First-principles data

Task: estimate the DFT (LDA) result for hexagonal vanadium diboride.
Answer: near-Fermi-level density of states (DOS, window half-width ≈ 0.4 eV) 0.406 states/eV per atom